Calculated properties

At the r²SCAN+rVV10 on rev-vdW-DF2 geometries level, an ordered monolayer of the thiol C11H24OS (R-SH → RS* + H*, R = 11-hydroxyundecyl, H* on a surface anion) on bare monoclinic WO3(001) (1.84 molecules per nm², 1 per cell) (remark: not checked against measurements; protons moved, so the layer isn't quite the equation's product) shows a ΔE_rxn per molecule (vs uncoated surface + gas, negative if favourable) of -1.80 eV.

According to r²SCAN ΔSCF, a Zn atom (neighbours O at 1.95, 1.97 and 2.03 Å; H at 1.61 Å; nearest metal Zn at 2.80 Å; 1.61 Å from the defect) at interstitial H (charge -1; as H on metal; nearest metals Zn at 1.6 Å, Zn at 1.9 Å, In at 2.5 Å, Zn at 2.7 Å and In at 2.8 Å) in a-InGaZnO4 obtained at a quenching rate of 3 K ps⁻¹ (remark: not checked against measurements; a learned potential made the glass; usually not the lowest form at this charge; includes a lasting rearrangement of the glass; without the cell's charged background, about 0.2 eV higher per unit of positive charge) has a Zn 2p core-level shift (CLS) from the mean Zn binding energy in the pristine film of -0.08 eV.

At the r²SCAN with a full core hole level, an O atom (neighbours Zn at 2.01 Å (which has 4 O), Ga at 2.06 Å (5 O), Zn at 2.16 Å (5 O), In at 2.21 Å (6 O)) in amorphous In-Ga-Zn oxide (In:Ga:Zn = 1:3:6) (defect-free, quenched sample 4, 1 eV broadening, energy scale calibrated to ZnO's measured peak) (remark: such values missed their lab check; a learned potential made the glass) shows a rising-edge energy at 0.25 Mb in the O K-edge absorption spectrum of 532.11 eV, an O K-edge XAS intensity-weighted average energy (IWAE, 528–548 eV) of 538.23 eV, an O K-edge NEXAFS peak position (1st of 3) of 533.9 eV, an O K-edge NEXAFS peak energy (2nd peak out of 3) of 536.7 eV and an oxygen K-edge NEXAFS peak position (3rd peak out of 3) of 540.0 eV.

According to HISS, an O monovacancy next to Hf on the Si site in alpha-quartz silica (P3_221) (net spin 0 μB at charge +2 and 1 μB at charge +1, in a metastable form at charge +1) (remark: it has rearranged away from the named sites; one charge is never the lowest (negative U); an unsure charge correction; this method missed its lab check) has a trap level E_t − E_v (1+/2+) of 5.31 eV and a trap depth E_c − E_t (1+/2+) of 3.67 eV.

At the r²SCAN+rVV10 level, HfO2 (polar orthorhombic Pca2₁) doped with Be on 6.25% of the cation sublattice and charge-balanced by vacancies on 3.12% of O sites (stress-free, one quasi-random Hf30Be2O62 cell, uniform polarization reversal with oxygen crossing the cation planes, through Pbcm) (remark: not checked against measurements) shows a polarization reversal barrier of 160.5 meV per formula unit, a relative energy of the reversed state (initial state = 0, dopants not redistributed) of 31.1 meV per formula unit and a P_s along c (ΔP/2) of 69.7 μC/cm2.

At the RPBE level, Cu on Si's site in TiSi (Pnma) (remark: not checked against measurements) shows a defect formation energy relative to the lowest-energy Cu site at the Ti-rich limit where a native defect becomes spontaneous of 0.00 eV, a defect formation energy relative to the lowest-energy Cu site at the Si-rich limit where a native defect becomes spontaneous of 2.19 eV and a ΔE_f relative to the most stable Cu site (midpoint chemical potentials) of 0.00 eV.

According to r²SCAN+rVV10, Hf0.5Zr0.5O2 (polar orthorhombic Pca2₁) doped with Sr on 3.12% of the cation sublattice and charge-balanced by vacancies on 1.56% of O sites ((001) film at -1% biaxial strain, one quasi-random Zr16Hf15SrO63 cell) (remark: not checked against measurements) has an a lattice parameter of 5.209 Å, a lattice constant b of 4.996 Å and a c-axis lattice parameter of 5.120 Å.

According to RPBE, a single Mo adatom on the Mo/W(110) surface alloy with 25% Mo in the top layer (remark: the same calculation in r2SCAN+rVV10 missed its lab check on metal adatoms; the added element's arrangement is assumed) has an adsorption energy relative to the free atom (negative = bound) of -5.028 eV.

At the transition-state theory on r²SCAN+rVV10 level, the reaction Si-OH + HF → Si-F + H2O of one molecule with one Si-OH bond in a-SiO2 with OH:Si = 1:6 (Si36O75H6 cell) (at one 1.6 Å bond picked for a low product, with the attacked Si bonded to 4 O, and the leaving O to 1 H and 1 Si at an angle of 118° to the bond) (remark: not checked against measurements; the glass is a bond-switching model; the highest of 2 saddles; no tunnelling or back reaction) shows a base-10 logarithm of the ZPE-inclusive rate prefactor in s⁻¹ at 900 °C of 11.8.

According to transition-state theory on rev-vdW-DF2//r²SCAN+rVV10 (no better than guessing on published processes), the initial uptake of dichlorobis(cyclopentadienyl)hafnium with no inhibitor on bare Cu(111) surface relative to amorphous Al2O3 with 7.2 OH nm⁻² (precursor at 10 Pa) (remark: this method missed its lab check on sticking probabilities; first steps on ideal surfaces, not a film's selectivity; one patch of a glass that a learned potential made; the limits are for a further step that takes 1 s or no time; the slab has a lower form; this approach missed its lab check on selectivity; uptake on Cu(111) may be too high) has a lower limit of log10 of the uptake-rate ratio Cu(111)/Al2O3 at 150 °C of -10.2, a lower limit of log10 of the uptake-rate ratio Cu(111)/Al2O3 at 250 °C of -10.7, a lower limit of log10 of the uptake-rate ratio Cu(111)/Al2O3 at 350 °C of -9.8, an orders of magnitude by which uptake on Cu(111) is faster than on Al2O3 at 150 °C, upper limit of -3.3, an orders of magnitude by which uptake on Cu(111) is faster than on Al2O3 at 250 °C, upper limit of -3.7 and an orders of magnitude by which uptake on Cu(111) is faster than on Al2O3 at 350 °C, upper limit of -3.8.

At the harmonic transition-state theory on RPBE//rev-vdW-DF2 level, CH3C(CH3)C(CH3)CH3* → CH3C(CH2)C(CH3)CH3* + H* on the Al-terminated RuAl(100) surface (remark: the reactant is unbound in this method, so this means little) shows a lg(k_fwd/s⁻¹) at 200 °C of 3.5, a lg(k_fwd/s⁻¹) at 300 °C of 5.1 and a lg(k_fwd/s⁻¹) at 400 °C of 6.3.

At the transition-state theory on ωB97M(2)//PBE0-D3(BJ) with Lindemann falloff level, the gas-phase reaction Al(CH3CH(CH2)CH3)I2 → AlHI2 + CH3C(CH2)CH3 (remark: the same calculation in ωB97M-V missed its lab check on main-group rates; the saddle lies below the separated products) shows a common logarithm of the gas-phase rate coefficient in s⁻¹ at 300 °C, N2 pressure 100 Pa of 1.7.

According to scalar-relativistic r²SCAN, a single gas-phase pair of neutral Cu and Sr atoms (lowest electronic state found) has an E(HOMO) at a distance of 0.25 Å of -4.02 eV, an E(HOMO) at a distance of 0.3 Å of -3.29 eV, an E(HOMO) at a distance of 0.35 Å of -4.02 eV, an E(HOMO) at a distance of 0.4 Å of -5.94 eV, an E(HOMO) at a distance of 0.45 Å of -4.66 eV and an E(HOMO) at a distance of 0.5 Å of -3.14 eV.

According to harmonic transition-state theory on rev-vdW-DF2, dissociation of adsorbed CH2CHC into CHCHC* and H* on Al-terminated θ-CuAl2(001) (remark: this method missed its lab check on barriers) has a lg(k_fwd/s⁻¹) at 200 °C of -0.2, a lg(k_fwd/s⁻¹) at 300 °C of 2.1, a lg(k_fwd/s⁻¹) at 400 °C of 3.8 and a log10 of the reverse rate constant in s⁻¹ at 300 °C, per site at unit coverages of 5.7.

According to DFT (PBEsol), zinc- and silicon-codoped wurtzite GaN, with 25% and 25% of cation sites occupied, respectively (stress-free, one quasi-random Ga24Zn12Si12N48 cell) (remark: the same calculation in r2SCAN+rVV10 missed its lab check) has an in-plane optical dielectric constant (perpendicular to c) of 5.73 and an electronic dielectric constant along [0001] of 5.92.

According to rev-vdW-DF2 with spin-orbit coupling, monolayer WSe2 on a polar monolayer of α-In2Se3-type Ga2Se3 (2×2 on √3×√3 cells, rotated by 30°, the polar layer strained to fit, the polar layer's dipole towards WSe2, which lies on its fourfold side) (remark: not checked against measurements) has a valence band maximum of WSe2 relative to that of the polar layer of 0.014 eV and a vacuum-aligned VBM of WSe2 (vacuum taken below the polar layer) of -6.150 eV.

At the transition-state theory on optB88-vdW//r²SCAN+rVV10 level, bis(ethylcyclopentadienyl)ruthenium adsorbed on a full inhibitor layer of pyridine (bound by pyridine → C5H4N* + ½ H2; 4.7 per nm²), less one molecule per cell, on bare Cu(111) (1.48 nm² cell) (remark: not checked against measurements; with estimated vibrations) shows an Arrhenius E_des for intact molecular desorption at 250 °C of 1.01 eV, a decadic logarithm of the molecular desorption rate constant in s⁻¹ at 150 °C of 6.2, a decadic logarithm of the molecular desorption rate constant in s⁻¹ at 250 °C of 8.5 and a decadic logarithm of the molecular desorption rate constant in s⁻¹ at 350 °C of 10.1.

At the r²SCAN+rVV10 level, wurtzite Al0.75Sc0.25N with 8.33% La on the cation sublattice ((0001) film at -3% biaxial strain, one quasi-random Al32Sc12La4N48 cell) shows an average Bader charge per Al atom of 2.49 e, an average Bader charge per La atom of 1.77 e, an average Bader charge per Sc atom of 1.86 e and an average Bader charge per N atom of -2.27 e.

At the ωB97X-D3(BJ) level, the transition state of the gas-phase silylation Rh(C2H4)2(acac) + SiH4 → Rh(C2H4)2(SiH3) + Hacac (singlet path, step 2 of 2; Hacac: acetylacetone (enol), acac: acetylacetonate) shows an imaginary-mode wavenumber (magnitude) of 342 cm⁻¹, a bond length d_Rh–H of the additional bond between the two reacting species of 1.60 Å, a Rh-H MBO (additional reactant–reactant bond) of 0.50 and a net Hirshfeld charge on the first reactant moiety of 0.09 e.

According to LAK on r²SCAN geometries, an O atom (neighbours Zn at 1.92 Å (which has 4 O), Zn at 2.01 Å (4 O), In at 2.18 Å (4 O), In at 2.21 Å (6 O); 3.31 Å from the defect) at an O vacancy (charge +1; the missing O was bonded to 2 In and 2 Zn; nearest metals In at 1.7 Å, Zn at 2.0 Å, Zn at 2.3 Å, Ga at 3.0 Å and In at 3.1 Å) in amorphous 1:1:4 indium-gallium-zinc oxide (remark: a learned potential made the glass; this form is never the stable one in HSE06) has a s contribution to the local spin moment in the PAW sphere of 0.004 electrons and a p-projected spin density integrated over the atomic PAW sphere of 0.049 electrons.

According to transition-state theory on r²SCAN+rVV10, the reaction N-H* + Ru(tmm)(CO)3 → N-Ru(CO)3(tmm·H)* (Ru(tmm)(CO)3 = tricarbonyl(trimethylenemethane)ruthenium) at a full inhibitor layer of 1,2,4-triazole (bound by triazole + NH2* → C2H2N3* + NH3; 3.4 per nm²), less one molecule per cell, on a-Si3N4 with an areal density of 4.3 per nm² for NH2 and 4.3 per nm² for NH (1.16 nm² cell, gas at 10 Pa) (remark: not checked against measurements; its edge-sharing tetrahedra may be unusually reactive; one patch of a glass that a learned potential made; the product can fall back, so it assumes a further step that takes 1 s; the slab has a lower form; with estimated vibrations) has a log10(net TOF / s⁻¹) at 150 °C, without competing reactions of -17.4, a log10(net TOF / s⁻¹) at 250 °C, without competing reactions of -16.6 and a log10(net TOF / s⁻¹) at 350 °C, without competing reactions of -16.1.

According to r²SCAN+rVV10, polar orthorhombic (Pca21) HfO2 with Ti on 6.25% of the cation sites ((001) film at -1% biaxial strain, one quasi-random Hf30Ti2O64 cell, uniform polarization reversal with the polar and spacer layers swapping roles) (remark: this method missed its lab check; real films switch at far lower fields) has a forward intrinsic coercive field (maximum-slope estimate from the switching path) of 19.0 MV/cm and a homogeneous-switching coercive field from the path's steepest slope, backward of 19.0 MV/cm.

According to HSE06 on r²SCAN geometries, an O atom (bonded to 4 Zn; 3.50 Å from the defect) at an O vacancy (charge 0; the missing O was bonded to 1 In and 3 Zn; nearest metals Zn at 1.6 Å, Zn at 1.8 Å, In at 1.9 Å, Zn at 3.1 Å and Zn at 3.2 Å) in amorphous In-Zn oxide (In:Zn = 1:3) (remark: such values missed their lab check; a learned potential made the glass; it may ionize in a larger cell; the sign means little, as η is near 1) has a nuclear quadrupole coupling constant C_Q of ¹⁷O of -1.98 MHz.

At the r²SCAN+rVV10 level, a free-standing (001) film of 6 cation layers cut from polar orthorhombic (Pca21) ZrO2 (polar axis c, with 1 × (O replaced by N on the positive face and H⁺ added on the negative face) per 27 Å² cell) (remark: not checked against measurements; rough, as the bare film leaves this phase) shows a surface charge-pair formation energy E_f with respect to the clean film (per pair, NH3 in, H2O out, favorable if negative) of 2.193 eV.